DFT results

## HgZnSeTe [R3m]
DFT (PBEsol) results
lowest optical-branch frequency at the BZ center (negative for an imaginary mode): 26.08 cm-1

## In₄AsSb₃ [P4̄3m]
DFT (PBEsol) results
lowest optical-branch frequency at the BZ center (negative for an imaginary mode): 38.56 cm-1

## AgNiAu₂ [F4̄3m]
DFT (PBEsol) results
lowest optical-branch frequency at the BZ center (negative for an imaginary mode): 124.7 cm-1

## YLaSb₂ [P4/mmm]
DFT-LDA results
lowest optical-branch frequency at the BZ center (negative for an imaginary mode): 62.20 cm-1

## AlInO₃ [R3m], -1.5% isotropic strain within the (101̄0) plane
DFT (PBE) results
lowest optical-branch frequency at the BZ center (negative for an imaginary mode): 179.3 cm-1

## HfZrSi2O8 [I-4m2], +2.4% uniaxial strain along [100]
DFT (PBE) results
lowest optical-branch frequency at the BZ center (negative for an imaginary mode): 150.7 cm-1
direction-averaged optical dielectric constant: 4.035
zero-frequency electronic refractive index (directional average): 2.009

## GaIn₂Sb₃ [I4̄m2]
r2SCAN meta-GGA results
lowest optical-branch frequency at the BZ center (negative for an imaginary mode): 41.29 cm-1

## BeZrSi [P6₃/mmc], -1.5% isotropic strain within the (101̄0) plane
CHGNet 0.3.0 (machine-learned potential) results
lowest optical-branch frequency at the BZ center (negative for an imaginary mode): 93.25 cm-1

## Mo₂S₃Te [Ima2]
MACE-MPA-0 (machine-learned potential) results
lowest optical-branch frequency at the BZ center (negative for an imaginary mode): -31.85 cm-1

## PtS [P42/mmc], +3% biaxial strain in the (100) plane, other dimensions held
rev-vdW-DF2 results
lowest optical-branch frequency at the BZ center (negative for an imaginary mode): 98.92 cm-1

## PbSiC₂ [P4̄m2], lattice parameters set to SnSiC₂ values
DFT (PBE) results
lowest optical-branch frequency at the BZ center (negative for an imaginary mode): 190.9 cm-1
direction-averaged optical dielectric constant: 10.50

## Mn₃V₃Si₂ [Pm]
MACE-MPA-0 (machine-learned potential) results
lowest optical-branch frequency at the BZ center (negative for an imaginary mode): 152.1 cm-1

## GeSnSTe [P4/mmm]
DFT (PBE) results
lowest optical-branch frequency at the BZ center (negative for an imaginary mode): -159.6 cm-1

## t-Te
revPBE results
lowest optical-branch frequency at the BZ center (negative for an imaginary mode): 79.56 cm-1

## Ru3Cu3Al2 [R-3m]
MACE-MPA-0 (machine-learned potential) results
lowest optical-branch frequency at the BZ center (negative for an imaginary mode): 51.24 cm-1

## NbP [I4₁md]
PET-OMat-S (machine-learned potential) results
lowest optical-branch frequency at the BZ center (negative for an imaginary mode): 177.8 cm-1